Formula & Symmetry & System & Functional & Remark & e²Qq/h (¹⁴N) [MHz] & Site spin magnetisation (Voronoi-cell integration) [electrons] \\
\hline
tetragonal HfSiO4 & I4_1/amd, no. 141 & N-N pair (NO–NO), charge -1, spin 1/2, about C1 symmetry, nucleus: N with 1 Si at 1.70 Å and 2 Hf at 2.14 to 2.24 Å, part of the defect and with the most spin & r2SCAN on HSE06 geometries & this charge is never the stable one & 5.08 & 0.718 \\